First-principles data

When Mg replacing Ga near the interface of SiO2 on the polar GaN surfaces (3.5 Å deep in GaN, interface 1, Ga-face (0001) GaN/SiO2) is calculated with TASK (remark: one site in one model; shallow levels aren't counted), the stable charge from the valence band maximum to the conduction band minimum of GaN is -1 e.
We ran r2SCAN on the O_N defect near the Al2O3-on-GaN(0001) interface (interface 2: N-polar GaN(000-1) against Al2O3, site 6.1 Å into GaN with 4 Ga neighbours) (remark: one site in one model; shallow levels aren't counted) and found that its stable charge from the valence band maximum to the conduction band minimum of GaN is 1 e.